PBEsol run on HfZrCN [P3m1], -1.2% uniaxial strain along [1-100] finished: D(E) averaged from about 0.2 eV below to about 0.2 eV above EF = 0.310 states/eV per atom, avg. Fermi velocity vF = 5.184 10⁵ m/s, strain energy = 2.389 meV/atom, σ (uniaxial, tension positive) = -5.111 GPa